* low-density a-InGaZnO4 model with ρ = 5.53 g·cm⁻³, In atom (neighbours O at 2.09, 2.15, 2.18, 2.20, 2.25 and 2.26 Å; nearest metal Ga at 2.79 Å; 4.91 Å from the defect) at an O vacancy with one H 2.4 Å away (charge 0; as H on metal; the missing O was bonded to 2 In and 1 Zn; the metals nearest to the vacant site are In at 1.9 Å, In at 2.3 Å, Zn at 2.4 Å, In at 3.2 Å and Zn at 3.3 Å): r2SCAN meta-GGA (remark: a learned potential made the glass; this form is never the stable one in HSE06) net s spin on the atom (in its PAW sphere) 0.003 electrons, net p spin on the atom (in its PAW sphere) 0.000 electrons, net d spin on the atom (in its PAW sphere) 0.001 electrons